1. Be-doped rock-salt MgO (3 Be replacing Mg in 16 formula units), lowest in energy of the arrangements tried, relaxed to σij = 0, Cm space group: r²SCAN+rVV10 (remark: not checked against measurements) O character of the VBM 0.96, CBM O fraction 0.49, CBM Mg fraction 0.30, CBM Be fraction 0.21